Simulation summary

Calculations on strontium manganese arsenide (SrMnAs) in #129 (at 4.5 GPa) with HSE06 (remark: doubtful: it relaxed to a cell whose proportions differ from the given one's by over 8%) yield a single-crystal elastic constant C13 of 33.75 GPa, a single-crystal elastic constant C33 of 89.67 GPa, a single-crystal elastic constant C44 of 35.95 GPa, a maximum local spin moment of 4.245 Bohr magnetons, a Voigt-Reuss-Hill Poisson ratio ν_VRH of 0.226 and an isotropic aggregate VP of 4.653 km s⁻¹.
With r²SCAN, we obtain for kotulskite (PdTe) in P63/mmc a single-crystal elastic constant C13 of 78.02 GPa, a single-crystal elastic constant C33 of 150.1 GPa, a single-crystal elastic constant C44 of 15.43 GPa, a Voigt-Reuss-Hill Poisson ratio ν_VRH of 0.414, an isotropic aggregate VP of 3.826 km s⁻¹ and a vt (polycrystal) of 1.466 km s⁻¹.